Computed values

Compound  Symmetry  Case  Theory  Remark  Result  experiment
cubic Ta2MoLi  Fm-3m  -  r²SCAN  without LO-TO splitting  highest zone-center phonon frequency 457 cm-1  -
zinc-blende ZnS  -  -0.8% axial strain in the [110] direction  r²SCAN  -  energy relative to the unstrained cell 0.434 meV/atom; uniaxial stress, positive in tension -0.804 GPa  -
cubic CaTiO3  Pm-3m  -  r²SCAN  -  shear modulus (Hill average) 116.4 GPa; Young's modulus (Hill average) 291.3 GPa; elastic constant C11 372.7 GPa; elastic constant C12 105.9 GPa; elastic constant C44 106.3 GPa  CaTiO3 (perovskite, Pnma): shear modulus = 104 GPa (isotropic aggregate)
trigonal WMoSe3Te  P3m1  -  GGA-PBE  doubtful: it includes the strain energy of another functional's geometry  formation energy -0.44 eV/atom  -
rock-salt InN  Fm-3m  on the lattice of ScN  CHGNet 0.3.0 (machine-learned potential)  -  shear modulus (Hill average) 62.15 GPa; Young's modulus (Hill average) 175.4 GPa; elastic constant C11 459.2 GPa; elastic constant C12 265.1 GPa; elastic constant C44 45.76 GPa; Poisson's ratio (Hill average) 0.411  -
PtSSe  -  2D sheet  r²SCAN  doubtful  ionization energy 6.62 eV  -
rhombohedral GeSi4  R3m  uniaxial strain ∥ [11-20]: +3%, transverse dimensions constant  GFN1-xTB (tight binding)  -  energy relative to the unstrained cell 8.612 meV/atom; uniaxial stress, positive in tension 3.949 GPa  -
tetragonal Ta3W2Cr3N4  P4mm  +2.4% (001) biaxial strain, out-of-plane dimension fixed  GGA-PBE  -  density of states within about 0.4 eV of the Fermi level 0.428 states/eV per atom; energy relative to the unstrained cell 30.68 meV/atom; mean in-plane stress, positive in tension 17.02 GPa  -